Calculated properties

| Formula | Case | Method | Remark | Quadrupole coupling C_Q of ⁷¹Ga [MHz] | Field-gradient asymmetry η |
|---|---|---|---|---|---|
| amorphous InGaZnO4 (cooled at 270 K/ps) | Ga atom (bonded to 4 O; to 5 O without the defect; 2.14 Å from the defect) at an O vacancy (charge 0; the missing O was bonded to 1 In and 2 Ga; nearest metals Ga at 1.7 Å, In at 2.0 Å, Ga at 2.1 Å, Ga at 3.0 Å and Zn at 3.3 Å) | DFT (r2SCAN) | such values missed their lab check; a learned potential made the glass | 37.0 | 0.81 |